Q: What does vdW-DF-cx give for TiNb2CN2 (P-3m1) (remark: doubtful: it includes the strain energy of another functional's geometry)?
A: The formation energy from the elements is -1.4 eV atom⁻¹.

Task: estimate the DFT (PBEsol) result for BaRuO2Se (P4/mmm, no. 123) (at 15 gigapascals) (remark: doubtful).
Answer: highest spin magnetic moment among all atomic sites 0.751 Bohr magnetons